DFT results

crystal & space group & case & functional & remark & max. site magnetic moment [μ_B] & minimum local magnetic moment (negative if antiparallel to the largest) [μ_B] & net magnetic moment per 4-atom cell (sum of atomic moments) [μ_B] \\
\hline
Al$_{3}$Ir intermetallic & P6$_{3}$/mmc & freestanding [2$\bar{1}$$\bar{1}$0]-oriented nanowire, 0.43 nm in diameter,, 4 atoms per repeat, as Al3Ir & r2SCAN & magnetic here, unlike the bulk, perhaps spuriously; another spin state competes & 0.04 & -0.03 & 0.05 \\